* (-6 6 7)/(-7 7 5) asymmetric tilt grain boundary with a 12.7° misorientation about [110] in fcc Cu: r²SCAN (remark: not checked against measurements; a lower structure may exist; may depend on the cell's size) grain boundary energy 0.61 J/m²
* reaction TiI4* + SiH3* → TiI3* + SiH3I* on Si-terminated C49-TiSi2(021) (axes a < c < b): rev-vdW-DF2 (remark: the surface itself rearranges; further bonds break past the saddle) Ti-I distance in the transition state (breaking bond) 3.55 Å, I-Si distance in the transition state (forming bond) 2.77 Å, magnitude of the transition state's imaginary frequency (rigid slab) 41 cm-1, net Bader charge on the adsorbate in the transition state -0.72 e, zero-point correction to the forward barrier -0.05 eV